InGaAsP (R3m) was studied in derived from AMSET without the carriers' screening of phonons (r2SCAN's bands fitted to HSE06's, with spin-orbit coupling), and from the phonons' Boltzmann equation (r2SCAN+rVV10), where its figure of merit zT at 600 K and optimal hole doping, with κ_l scaled from its 300 K value equals 0.107. The (10-2) surface of C6O3N6 (P21) was studied in r2SCAN+rVV10, where its surface formation energy equals 0.15 J/m^2. YRh3P (I4mm) was studied in DFT (r2SCAN), where its V/N equals 16.3 Å3/atom. Sc3SbTe2 (R-3m) was studied in r2SCAN+rVV10, quasi-harmonic to first order, where its r2SCAN-calculated average linear thermal expansivity at room temperature equals 11.7 ×10⁻⁶ K⁻¹, its r2SCAN average linear TEC in the range 300–1000 K equals 12.4 ×10⁻⁶ K⁻¹, its r2SCAN Grüneisen parameter γ at room temperature equals 1.54 and its r2SCAN thermal pressure coefficient at room temperature equals 2.43 MPa/K. Within r2SCAN, from the optical spectrum, Mn3CoB4 (Pm) is found to have an intraband plasma energy ħω_p of 2.95 eV. Within hybrid DFT (HSE06), Ag2HgSnTe4 (I-4) is found to have a calculated min. direct gap of 0.50 eV. Within r2SCAN+U, honeycomb layered Na3Co2SbO6 (remark: without scattering by spins) is found to have a κ_ph,a (300 K, r2SCAN+U BTE) of 8.73 W/m-K, a lattice thermal conductivity along the b axis at room temperature (BTE, r2SCAN+U) of 7.84 W/m-K, a κ_L along c at room temperature (r2SCAN+U, phonon BTE) of 5.70 W/m-K, a largest eigenvalue of κ_lat (r2SCAN+U, phonon BTE, T = 300 K) of 8.74 W/m-K and an average κ_L at room temperature without isotope scattering (r2SCAN+U, phonon BTE) of 7.34 W/m-K. Sc2Sn5 (Pmmn) was studied in DFT (r2SCAN), where its plasma frequency anisotropy ω_p,mid/ω_p,max along the principal axes equals 0.93, its solar absorptance of a flat surface equals 33 %, its daylight transmittance at a film thickness of 10 nm equals 19 %, its localized surface plasmon resonance quality factor −ε_1/ε_2 at 633 nm equals 0.36, its R(633 nm) equals 65 % and its polarization-dependent reflectance difference (633 nm) equals 8 points. TlV5Se8 (Cm) was studied in DFT (r2SCAN), where its shear modulus of elasticity equals 31 GPa and its Young's modulus of elasticity equals 80 GPa. Within DFT (r2SCAN), La3Ir3O11 (Pn-3) is found to have a shear modulus of elasticity of 57 GPa and a Young's modulus of elasticity of 153 GPa. Within HSE06+D3, magnesium cyanamide (R-3m) is found to have an enthalpy of formation of -0.69 eV atom⁻¹. In the lab, it shows a formation enthalpy of -60.3 kcal/mol (298 K). Within HSE06+D3, BaCaPb (Pnma) is found to have a calculated band gap of 0.54 eV.